Calculated properties

formula & system & method & remark & nuclear quadrupole coupling constant e²qQ/h of ⁶³Cu [MHz] \\
\hline
monoclinic hafnia & Mg-Cu pair ($\mathrm{Mg_{Hf}}$–$\mathrm{Cu_{i}}$), charge +2, spin 1/2, about C1 symmetry, nucleus: Cu with 4 O at 1.81 to 1.84 Å, 1 Mg at 2.49 Å and 1 Hf at 2.65 Å, part of the defect, 3.57 Å from the atom with the most spin & DD-PBE0 on HSE06 geometries & not checked against measurements & 72.6 \\